Mg2YCu2Ge2 (R-3m) | DFT-PBEsol | second-order elastic constant C33: 110.0 GPa | second-order elastic constant C44: 55.64 GPa | ν (Hill average): 0.209 | longitudinal sound speed in the polycrystalline material: 5.271 km/s | polycrystalline transverse sound velocity: 3.196 km/s | Debye temperature from elastic constants: 404.8 K